PET-OMAD-S (machine-learned potential) run on vacancy-ordered double perovskite Rb2WCl6 [Fm-3m] finished: formation energy = -1.39 eV per atom; vs observed: formation enthalpy -1429 kJ/mol (single crystal, 298 K)